Task: estimate the LDA result for Al4CuNiIr2 in Cmmm (+2.4% uniaxial strain along [010], other dimensions held).
Answer: near-Fermi-level density of states (DOS, window half-width ≈ 0.2 eV) 0.316 states/eV per atom, energy difference ΔE with respect to the unstrained lattice 5.834 meV atom⁻¹ and tension-positive uniaxial stress 5.435 GPa

Task: estimate the r2SCAN result for In2Cd4AgIr in R3m.
Answer: near-Fermi-level density of states (DOS, window half-width ≈ 0.2 eV) 0.320 states/eV per atom

Q: What does PBEsol give for V5CN4 in R-3m (+2% biaxial strain in the (11-20) plane)?
A: The near-Fermi-level density of states (DOS, window half-width ≈ 0.2 eV) is 0.762 states/eV per atom, the energy difference ΔE with respect to the unstrained lattice is 13.29 meV atom⁻¹ and the average in-plane stress (tensile positive) is 11.97 GPa.

Q: What does optB88-vdW give for Ru2Co in Fm-3m (on the lattice of CoCu2)?
A: The near-Fermi-level density of states (DOS, window half-width ≈ 0.2 eV) is 1.536 states/eV per atom, the mean Fermi speed is 3.206 10⁵ m/s, the degree of spin polarisation around EF is -15.21 % and the maximum spin magnetic moment on a single atom is 0.783 μB.